Simulation summary

| Compound | Space group | Case | Functional | Remark | ΔE relative to the Pm configuration [meV per atom] |
|---|---|---|---|---|---|
| SrCa3SiGe | Cm | - | HSE06 hybrid DFT | doubtful: it includes the strain energy of another functional's geometry | -0.002 |
| Ga1 In1 N4 Sn1 Zn1 | Amm2 | Cm order with 50% unlike pairs | r2SCAN+rVV10 | doubtful: it includes the strain energy of another functional's geometry | 18.99 |
| Mg1 Na2 S3 Se1 Zr1 | C2/m | C2/m order with 50% unlike pairs | HSE06 hybrid DFT | - | -5.691 |